First-principles data

Task: estimate the LDA result for In5GaAsN5 (Cm).
Answer: volume 16.3 Å³/atom

Q: What does PET-OMAD-S+D3(BJ) (machine-learned potential) give for Sn2GeSe6 (P-31m) (remark: doubtful: it relaxed to a cell whose proportions differ from the given one's by over 8%)?
A: The volume is 22.5 Å³/atom.

Q: What does PET-OMat-S (machine-learned potential) give for MgZr2TiBi2 (Immm, orthorhombic)?
A: The volume is 23.0 Å³/atom.

Task: estimate the PBE+D3(BJ) result for HgSbS3 (P-1, triclinic).
Answer: volume 25.6 Å³/atom